{"formula": "gas-phase reaction of AlH(CH3)2 with HN(CH3)2 to form Al(N(CH3)2)(CH3)2 by proton transfer and H2 elimination", "xc": "ωB97M-V//ωB97X-D3(BJ)", "Eckart tunneling correction factor for the highest transition state at 100 °C": 1, "Eckart tunneling correction factor for the highest transition state at 200 °C": 1, "Eckart tunneling correction factor for the highest transition state at 300 °C": 1, "Eckart tunneling correction factor for the highest transition state at 400 °C": 1}
{"formula": "the gas-phase ligand exchange RhF6 + SiH3N(CH3)2 → Rh(N(CH3)2)F5 + SiH3F", "xc": "ωB97M-V//ωB97X-D3(BJ)", "Eckart tunneling correction at the highest TS on the quartet (S = 3/2) path, 100 °C": 1, "Eckart tunneling correction at the highest TS on the quartet (S = 3/2) path, 200 °C": 1, "Eckart tunneling correction at the highest TS on the quartet (S = 3/2) path, 300 °C": 1, "Eckart tunneling correction at the highest TS on the quartet (S = 3/2) path, 400 °C": 1}